* Zn7Ga24O4N26 (space group Imm2): HSE calculated band gap 2.21 eV
* orthorhombic Cd1 Sb3 Zn2 (space group Pnnm, orthorhombic): HSE calculated band gap 0.35 eV
* monoclinic ordered Ge<sub>0.5</sub>Si<sub>2.5</sub>As<sub>2</sub> (space group C2/m, monoclinic): HSE calculated band gap 1.47 eV
* Mn3NbO8 (space group Immm): HSE calculated band gap 1.20 eV
* cubic Ir1 Nd1 Te1 (space group F-43m, cubic): HSE (remark: 4f levels left out) calculated band gap 0.31 eV
* HgGaAsS (space group Pmn21): r2SCAN+rVV10 calculated band gap 0.54 eV
* tetragonal Cd1 Ge1 Mg1 P4 Sn1 (space group I-4, tetragonal): HSE calculated band gap 1.98 eV
* PbB2O3F2 (space group P31m): rev-vdW-DF2 calculated band gap 5.27 eV
* orthorhombic ordered Mg<sub>0.375</sub>Zn<sub>0.625</sub>O (space group Pmn2<sub>1</sub>, orthorhombic): HSE calculated band gap 2.86 eV
* SrPdH4 (space group C2/c): DD-RSH-CAM with spin-orbit coupling calculated band gap 3.49 eV
* orthorhombic La1 O1 Se1 (space group Cmce, orthorhombic): HSE calculated band gap 1.40 eV
* rhombohedral Hf1 K2 Pt3 S6 (space group R-3m, rhombohedral): optB86b-vdW calculated band gap 1.28 eV